Simulation summary

SrLa3Rh8 (R3m), neutral Rh vacancy (site 1 of 4), 36-atom cell
functional: r²SCAN+SOC
density of states within about 0.4 eV of the Fermi level: 0.705 states/eV per atom

eta-uranium trioxide, substitutional Nb impurity at the U site (NbU), 1 out of 8
functional: HSE06
remark: doubtful
computed widest gap near the Fermi level: 2.231 eV
experimental value: undoped UO3 (phase not stated): band gap 2.3 eV

GaAl3P3As (Amm2, No. 38)
functional: RS-DDH
computed widest gap near the Fermi level: 1.919 eV
computed gap between filled and empty levels: 1.919 eV

strontium tungstate (C2/c, No. 15)
functional: HSE06
computed widest gap near the Fermi level: 5.961 eV
computed gap between filled and empty levels: 5.961 eV